Within rev-vdW-DF2, Sr2Ca4TeSe2S3 (C2) (remark: doubtful: it includes the strain energy of another functional's geometry) is found to have a mixing enthalpy with respect to C2 Sr2Ca4TeSe5 and C2 Sr2Ca4TeS5 of 6.118 meV atom⁻¹.